An As-on-S substitution (next to 1 Sn and 2 Zr) in monoclinic ZrSnS4 (space group P2/m) (1/16 substitution) was studied in PBE+D3(BJ), where its lattice constant a equals 5.637 Å, its lattice constant b equals 3.646 Å, its lattice constant c equals 6.475 Å, its mean distance from the doped site to its 3 nearest neighbours equals 2.843 Å and its change in volume per atom equals -0.544 %.